We ran DFT-r2SCAN on TaHfBa2O6 (Fm-3m, no. 225) and found that its density is 8.59 g/cc, its energy of cohesion is 6.93 eV/atom and its total density of states (TDOS) at E_F is 0.209 per eV per atom. We ran r2SCAN+U on MnSrO3 (Pm-3m, no. 221) and found that its density is 5.78 g/cc and its signed distance to the hull of all other phases (positive above) is 40 meV/atom. We ran rev-vdW-DF2 on BiCa (Fm-3m, no. 225) and found that its density is 6.11 g/cc and its total density of states (TDOS) at E_F is 1.428 per eV per atom. We ran DFT-r2SCAN on SnLaF (P4/nmm, no. 129) and found that its density is 6.08 g/cc, its signed distance to the hull of all other phases (positive above) is 290 meV/atom, its energy of cohesion is 4.85 eV/atom and its total density of states (TDOS) at E_F is 0.60 per eV per atom.